| formula | case | theory | remark | result |
|---|---|---|---|---|
| amorphous InGaZnO₄ (a-InGaZnO₄) | O atom (bonded to 1 In, 1 Ga and 1 Zn; 3.31 Å from the defect) at an O vacancy holding two H (charge 0; as two H on metals; the missing O was bonded to 1 Ga and 2 Zn; nearest metals Zn at 1.5 Å, Zn at 2.7 Å, Zn at 2.8 Å, Zn at 3.5 Å and Ga at 3.5 Å) | LAK on r²SCAN geometries | such values missed their lab check; a learned potential made the glass; the structure isn't a minimum in HSE06; includes a lasting rearrangement of the glass | quadrupole coupling C_Q of ¹⁷O 4.38 MHz |
| In-Ga-Zn oxide (amorphous, 4:2:3 metal atomic ratio) | O atom (of a hydroxyl; neighbours Ga at 1.96 Å (which has 3 O), Zn at 1.99 Å (4 O), In at 2.30 Å (5 O); H at 1.035 Å; 1.04 Å from the defect) at an O vacancy holding two H (charge +2; as one H on metal and a hydroxyl; the missing O was bonded to 2 In and 2 Ga; nearest metals Ga at 1.8 Å, Ga at 2.2 Å, In at 2.4 Å, In at 2.5 Å and Zn at 3.5 Å) | HSE06 on r²SCAN geometries | such values missed their lab check; a learned potential made the glass | quadrupole coupling C_Q of ¹⁷O -2.51 MHz; field-gradient asymmetry η 0.27 |